Task: estimate the ωB97X-D3(BJ) result for the reactant-side complex (gas-phase oxidative addition, RhCl3 + N2H4 → Rh(NH2)2Cl3) (in the singlet electronic state).
Answer: q_Hirshfeld (first reactant fragment) -0.43 e